Simulation summary

defect chalcopyrite Al2CdS4 (No. 82)
functional: r2SCAN+rVV10
formation energy: -1.15 eV/atom